Calculated properties

Compound; Functional; Remark; Reaction enthalpy at 298 K [kJ/mol]
gas-phase formation of SiH3SiF3 and SiH3F from SiF4 and Si2H6 by silylation; PW6B95-D3(BJ)//ωB97X-D3(BJ); not checked against measurements; 27.4
gas-phase reaction Nb((CH3)3CN)(N(CH3)2)3 → Nb(CH3C(CH3)N)(N(CH3)2)3 + CH3; RPBE//PBE0-D3(BJ); not checked against measurements; 216.9